DFT results

Y3CSb (space group P4/mbm) was studied in DFT (r2SCAN), where its Re(ε) at 633 nm equals 1.0 and its imaginary relative permittivity (2nk) at 633 nm equals 9.0.
ordered In0.5Ga3.5Sn (space group Cmmm) was studied in DFT (r2SCAN), where its Re(ε) at 633 nm equals -36 and its imaginary relative permittivity (2nk) at 633 nm equals 26.
AlAu3La2 (space group Fmmm) was studied in DFT (r2SCAN), where its Re(ε) at 633 nm equals -8.2 and its imaginary relative permittivity (2nk) at 633 nm equals 12.
Within DFT (r2SCAN), Ni4TbAs2 (space group P4_2/mnm) is found to have a Re(ε) at 633 nm of -2.3 and an imaginary relative permittivity (2nk) at 633 nm of 15.
PdYCa2Ba (space group P4/mmm) was studied in DFT (r2SCAN), where its Re(ε) at 633 nm equals -4.8 and its imaginary relative permittivity (2nk) at 633 nm equals 12.
La2ZnGa7 (space group P-4m2) was studied in DFT (r2SCAN), where its Re(ε) at 633 nm equals -5.0 and its imaginary relative permittivity (2nk) at 633 nm equals 28.
Within DFT (r2SCAN), GaPdYb (space group Pnma) is found to have a Re(ε) at 633 nm of -6.4 and an imaginary relative permittivity (2nk) at 633 nm of 14.
Within DFT (r2SCAN), SnPdBiO6 (space group P-31c) is found to have a Re(ε) at 633 nm of 6.2 and an imaginary relative permittivity (2nk) at 633 nm of 4.9.
SrPd5In7 (space group Imm2) was studied in DFT (r2SCAN), where its Re(ε) at 633 nm equals -8.8 and its imaginary relative permittivity (2nk) at 633 nm equals 15.
Cu2PtPd (space group R3m) was studied in DFT (r2SCAN), where its Re(ε) at 633 nm equals -11 and its imaginary relative permittivity (2nk) at 633 nm equals 18.
LaNiC2 (space group Amm2) was studied in DFT (r2SCAN), where its Re(ε) at 633 nm equals 3.8 and its imaginary relative permittivity (2nk) at 633 nm equals 11.
Within DFT (r2SCAN), ordered Ba0.5Ca0.5 (space group Pmma) is found to have a Re(ε) at 633 nm of -3.4 and an imaginary relative permittivity (2nk) at 633 nm of 11.
SnIn3 (space group Fm-3m) was studied in DFT (r2SCAN), where its Re(ε) at 633 nm equals -48 and its imaginary relative permittivity (2nk) at 633 nm equals 22.
Within DFT (r2SCAN), SrRhGa2 (space group Pnma) is found to have a Re(ε) at 633 nm of -2.0 and an imaginary relative permittivity (2nk) at 633 nm of 21.
Sn3AuSe2 (space group I4/mmm) was studied in r2SCAN+rVV10, where its Re(ε) at 633 nm equals -8.0 and its imaginary relative permittivity (2nk) at 633 nm equals 30.
AgSr2Si2 (space group C2/m) was studied in DFT (r2SCAN), where its Re(ε) at 633 nm equals 5.4 and its imaginary relative permittivity (2nk) at 633 nm equals 11.
Within DFT (r2SCAN), Zr (space group P6_3/mmc) is found to have a Re(ε) at 633 nm of -3.6 and an imaginary relative permittivity (2nk) at 633 nm of 19.
Within DFT (r2SCAN), NbBaTeO6 (space group P-31c) is found to have a Re(ε) at 633 nm of 3.4 and an imaginary relative permittivity (2nk) at 633 nm of 4.5.
Within DFT (r2SCAN), Zn2Pt3Ac (space group P6/mmm) is found to have a Re(ε) at 633 nm of -3.1 and an imaginary relative permittivity (2nk) at 633 nm of 17.
Ag4Zn3Ga (space group P4/mmm) was studied in DFT (r2SCAN), where its Re(ε) at 633 nm equals -20 and its imaginary relative permittivity (2nk) at 633 nm equals 15.
La4CaSe5 (space group I4/m) was studied in r2SCAN+rVV10, where its Re(ε) at 633 nm equals 0.19 and its imaginary relative permittivity (2nk) at 633 nm equals 2.3.
InCo3Ge2 (space group P6/mmm) was studied in DFT (r2SCAN), where its Re(ε) at 633 nm equals 0.94 and its imaginary relative permittivity (2nk) at 633 nm equals 16.
InRhLu (space group Pnma) was studied in DFT (r2SCAN), where its Re(ε) at 633 nm equals 0.40 and its imaginary relative permittivity (2nk) at 633 nm equals 16.
Within DFT (r2SCAN), Cu5Pt3 (space group Cmmm) is found to have a Re(ε) at 633 nm of -8.3 and an imaginary relative permittivity (2nk) at 633 nm of 20.